compound, system, method, remark, mean energy of the majority-spin W d level in the conduction band (above the valence band edge) [eV], bottom of the majority-spin W d level in the conduction band (above the valence band edge) [eV], top of the majority-spin W d level in the conduction band (above the valence band edge) [eV], filling of the majority-spin W d level in the conduction band [%], share on W of the majority-spin W d level in the conduction band [%]
"SnO2:W (P42/mnm, 3.12% of Sn sites, [W] = 8.6×10²⁰ cm⁻³)", "periodic neutral impurities, r2SCAN lattice of the undoped host, spin-orbit coupling neglected", DFT-r2SCAN, not checked against measurements, 3.26, 3.08, 3.38, 0.0, 69